First-principles data

FeCo2Ge (P4/mmm) was studied in GGA-PBEsol (remark: doubtful: the cell and its end members may not have kept one structure), where its mixing enthalpy with respect to Pm-3m Fe3Ge and Pm-3m Co3Ge equals -38.37 meV per atom.